First-principles data

At the r2SCAN+rVV10 level, Mn<sub>9</sub>C<sub>2</sub>N<sub>4</sub> (P4<sub>2</sub>/mnm, no. 136) shows a maximum local magnetic moment of 3.15 μ_B, a saturation magnetization of 0.00 T, an absolute value of the spin polarization at E<sub>F</sub> of 0.00 % and an energy of the lowest non-ferromagnetic order relative to the ferromagnetic state of -138 meV per magnetic atom.
According to r²SCAN, Pd<sub>2</sub>ZnSiO<sub>5</sub> (P222<sub>1</sub>, no. 17) has an E<sub>form</sub> of -1.6 eV atom⁻¹.
At the r²SCAN level, Re6RhB (P-6m2) shows an E<sub>form</sub> of -0.1 eV atom⁻¹.
According to r2SCAN+rVV10, Hf<sub>2</sub>PNSe (R-3m, no. 166) has a magnetic moment of 0.0 μB per atom.
At the r²SCAN level, PtRh<sub>2</sub>La<sub>3</sub> (Cmcm, no. 63) shows a crystallographic density D<sub>x</sub> of 9.35 g/cm3, an energy relative to the most stable decomposition products of 15 meV atom⁻¹, a cohesion energy of 5.68 eV atom⁻¹ and a D(E<sub>F</sub>) of 0.42 per eV per atom.
At the HSE level, SrAg2F4 (P4/mmm) shows a calculated band gap of 2.5 eV.
At the r²SCAN level, Sc<sub>3</sub>CaO<sub>5</sub> (Cmcm, no. 63) shows a compression modulus of 165 GPa.
According to r²SCAN, BiCo<sub>5</sub>Ti (P4/mmm, no. 123) (remark: the magnetic order is undecided) has a maximum local magnetic moment of 1.82 μ_B, a saturation magnetization of 0.75 T and an absolute value of the spin polarization at E<sub>F</sub> of 69 %.
At the r²SCAN level, AlMn<sub>3</sub>Ta<sub>2</sub> (R-3m, no. 166) shows a crystallographic density D<sub>x</sub> of 10.65 g/cm3, an energy relative to the most stable decomposition products of 7 meV atom⁻¹, a cohesion energy of 5.05 eV atom⁻¹ and a D(E<sub>F</sub>) of 0.51 per eV per atom.
According to r²SCAN, YSiBO5 (C2/c) has a mean atomic volume of 9 Å³/atom.
According to GGA-PBEsol, Al<sub>3</sub>NiMn<sub>4</sub>Ti<sub>2</sub> (R-3m, no. 166) has a shear modulus of 98 GPa and an E-modulus of 247 GPa.
According to r²SCAN, Co<sub>4</sub>Nd<sub>2</sub>CaSr (Pmm2, no. 25) (remark: 4f levels left out) has a calculated band gap of 0.0 eV.
According to r2SCAN+U+rVV10, SnCoF<sub>7</sub> (R-3, no. 148) has a calculated band gap of 2.8 eV.
At the r²SCAN level, MoKCs<sub>2</sub>OF<sub>5</sub> (I4mm, no. 107) shows a compression modulus of 38 GPa.
According to r²SCAN, Ti<sub>3</sub>InN<sub>5</sub> (Pm, no. 6) has a magnetic moment of 0.0 μB per atom.
According to r²SCAN, NaAgSn<sub>2</sub>F<sub>10</sub>·2H<sub>2</sub>O (P1, no. 1) has a magnetic moment of 0.0 μB per atom.
According to r2SCAN+U, RuCuO<sub>2</sub> (P2<sub>1</sub>/m, no. 11) has a crystallographic density D<sub>x</sub> of 7.18 g/cm3 and an energy relative to the most stable decomposition products of 112 meV atom⁻¹.
At the r²SCAN level, Sc<sub>4</sub>YN<sub>5</sub> (P6<sub>3</sub>/mmc, no. 194) shows an E<sub>form</sub> of -2.1 eV atom⁻¹.
According to HSE, LiSbO<sub>3</sub> (Pnna, no. 52) has a calculated smallest valence-to-conduction band separation at the same k-point of 4.28 eV.
According to r2SCAN+U+rVV10, TiCO<sub>3</sub> (P2<sub>1</sub>, no. 4) has a mean atomic volume of 11 Å³/atom.
According to r2SCAN+U, V<sub>2</sub>Sr<sub>2</sub>O<sub>5</sub> (Ama2, no. 40) has a compression modulus of 127 GPa.
According to r²SCAN, Ga<sub>6</sub>Fe<sub>6</sub>Sc (Immm, no. 71) has a calculated band gap of 0.0 eV.
According to r²SCAN, TcTe<sub>2</sub>O<sub>6</sub>(100) surface (I4cm, no. 108) has a specific surface energy of 0.9 J m-2.
According to r²SCAN, MgHfN2 (I41/amd) has a mean atomic volume of 11 Å³/atom.
At the r2SCAN+DMFT at 600 K, paramagnetic level, Nb<sub>3</sub>RhSrK<sub>3</sub>O<sub>12</sub> (Amm2, no. 38) (double counting: following, bands: r2scan, kelvin: 600) shows a DMFT-calculated electronic gap of the paramagnet of 0.0 eV, a DFT+DMFT mass enhancement factor of 1.39, a coefficient of the T-linear electronic heat capacity per formula unit in DMFT of 10.2 mJ/(mol K²), a largest dynamically screened local magnetic moment along a single axis in the paramagnetic phase (DMFT) of 0.33 μ_B and a largest single-axis instantaneous local moment from dynamical mean-field theory of 1.34 μ_B.
According to r²SCAN, Zr<sub>2</sub>GeO<sub>6</sub> (P4<sub>2</sub>/nmc, no. 137) has a calculated band gap of 4.2 eV.
According to r²SCAN, TiTl<sub>4</sub>O<sub>4</sub> (C2/m, no. 12) has a mean atomic volume of 25 Å³/atom.
At the r2SCAN+rVV10 level, VZrTe<sub>4</sub> (P2<sub>1</sub>/m, no. 11) shows a calculated band gap of 0.0 eV.
At the r²SCAN level, CsLi3Ti2F12 (P312) shows an E<sub>form</sub> of -3.4 eV atom⁻¹.
At the r2SCAN+U level, ZnFeInO4 (P21/m) shows a calculated band gap of 2.2 eV.
At the r²SCAN level, Nb2MoO6 (P42nm) shows a magnetic moment of 0.0 μB per atom.
According to GGA-PBEsol, FeTi<sub>3</sub>N (Pm-3m, no. 221) has a shear modulus of 104 GPa and an E-modulus of 262 GPa.